Calculated properties

CuTaS3 (Pnma), (001) surface, 5.8 Å film
functional: GGA-PBEsol
surface energy γ: 0.21 J/m²

NaSbO2 (C2/c), (110) surface, 9.2 Å film
functional: r²SCAN
surface energy γ: 0.36 J/m²

delafossite CuInO<sub>2</sub>(11-20) surface, 10.1 Å thin film
functional: CHGNet 0.3.0 (machine-learned potential)
surface energy γ: 0.49 J/m²

B20 CoSi(001) surface (P2<sub>1</sub>3, no. 198), 6.6 Å thin film
functional: MACE-MPA-0+D3(BJ) (machine-learned potential)
surface energy γ: 2.81 J/m²

Mo<sub>3</sub>CrN<sub>4</sub>(10-10) surface (P-3m1, no. 164), 4.9 Å thin film
functional: LDA
remark: doubtful: it includes the strain energy of another functional's geometry
surface energy γ: 2.14 J/m²

ScIn<sub>2</sub>AlN<sub>4</sub>(010) surface (Cm, no. 8), 3.4 Å thin film
functional: r²SCAN
surface energy γ: 1.39 J/m²

SrYCoO4 (I4mm), (100) surface, 5.5 Å film
functional: GGA-PBEsol
surface energy γ: 1.35 J/m²

wurtzite MgSe(10-10) surface, 3.7 Å thin film
functional: LDA
remark: doubtful: it includes the strain energy of another functional's geometry
surface energy γ: 0.50 J/m²

WRh3 (P63/mmc), (0001) surface, 8.7 Å film
functional: BLYP
remark: doubtful: it includes the strain energy of another functional's geometry
surface energy γ: 1.67 J/m²

B20 CoGe (P213), (001) surface, 9.2 Å film
functional: PET-OMat-S (machine-learned potential)
surface energy γ: 1.26 J/m²

Ti<sub>2</sub>WSi<sub>6</sub>(001) surface (C2/m, no. 12), 9.1 Å thin film
functional: GGA-PBE
remark: doubtful: it includes the strain energy of another functional's geometry
surface energy γ: 1.75 J/m²

zinc-blende InP (F-43m), (110) surface, 4.2 Å film
functional: GGA-PBEsol
surface energy γ: 0.58 J/m²
lab value: surface energy 0.86 J/m² ((110) face, fracture surface energy)

wurtzite AlP(11-20) surface, 3.9 Å thin film
functional: MACE-MPA-0+D3(BJ) (machine-learned potential)
surface energy γ: 0.95 J/m²

ScNbGa<sub>2</sub>(110) surface (P4/mmm, no. 123), 6.1 Å thin film
functional: PW91
remark: doubtful: it includes the strain energy of another functional's geometry
surface energy γ: 1.16 J/m²

Pd(001) surface (Fm-3m, no. 225), 3.9 Å thin film
functional: GGA-PBEsol
surface energy γ: 1.93 J/m²
lab value: Pd (fcc, Fm-3m): mean surface energy 2.1 J/m²

VMoN<sub>2</sub>(10-10) surface (P-3m1, no. 164), 9.7 Å thin film
functional: PET-OMat-S (machine-learned potential)
surface energy γ: 1.89 J/m²

CaZrSi<sub>2</sub>(010) surface (Amm2, no. 38), 4.1 Å thin film
functional: MACE-MPA-0 (machine-learned potential)
surface energy γ: 1.29 J/m²

Na<sub>4</sub>ZrCO<sub>6</sub>(100) surface (C2, no. 5), 9.3 Å thin film
functional: LDA
remark: doubtful: it includes the strain energy of another functional's geometry
surface energy γ: 0.52 J/m²

MoC(110) surface (F-43m, no. 216), 14.8 Å thin film
functional: GGA-PBEsol
surface energy γ: 2.03 J/m²

ThAl<sub>2</sub>(11-20) surface (P6/mmm, no. 191), 8.8 Å thin film
functional: SevenNet-l3i5 (machine-learned potential)
surface energy γ: 1.18 J/m²

HfTiGe<sub>2</sub>Si<sub>2</sub>(110) surface (F222, no. 22), 4.4 Å thin film
functional: GGA-PBEsol
remark: doubtful: it includes the strain energy of another functional's geometry
surface energy γ: 1.40 J/m²

In2AlP3 (P-3m1), (10-10) surface, 13.2 Å film
functional: GGA-PBEsol
remark: doubtful: it includes the strain energy of another functional's geometry
surface energy γ: 0.79 J/m²

ZrSiO<sub>4</sub>(100) surface (I-4m2, no. 119), 3.7 Å thin film
functional: GGA-PBE
remark: doubtful: it includes the strain energy of another functional's geometry
surface energy γ: 0.61 J/m²

KH (Fm-3m), (001) surface, 11.2 Å film
functional: GGA-PBEsol
surface energy γ: 0.15 J/m²

NbCu(10-10) surface (P6<sub>3</sub>/mmc, no. 194), 10.3 Å thin film
functional: PET-OMat-S (machine-learned potential)
surface energy γ: 1.09 J/m²

PtAl(101) surface (P4/mmm, no. 123), 12.8 Å thin film
functional: PET-OMat-S (machine-learned potential)
surface energy γ: 1.00 J/m²

fluorite-type NiSi<sub>2</sub>(111) surface, 15.7 Å thin film
functional: r²SCAN
remark: doubtful: it includes the strain energy of another functional's geometry
surface energy γ: 1.13 J/m²

rocksalt HfN(110) surface, 14.5 Å thin film
functional: LDA
remark: doubtful: it includes the strain energy of another functional's geometry
surface energy γ: 3.37 J/m²

YSc<sub>2</sub>InN<sub>4</sub>(100) surface (I4/mmm, no. 139), 7.0 Å thin film
functional: r²SCAN
surface energy γ: 1.12 J/m²

KSbO<sub>2</sub>(001) surface (C2/c, no. 15), 6.9 Å thin film
functional: PBE+D3(BJ)
remark: doubtful: it includes the strain energy of another functional's geometry
surface energy γ: 0.48 J/m²

PbSn<sub>4</sub>Te<sub>5</sub>(110) surface (I4/mmm, no. 139), 12.9 Å thin film
functional: SCAN
remark: doubtful: it includes the strain energy of another functional's geometry
surface energy γ: 0.13 J/m²

beta1-NiZn(110) surface, 7.7 Å thin film
functional: GGA-PBEsol
remark: doubtful: it includes the strain energy of another functional's geometry
surface energy γ: 1.94 J/m²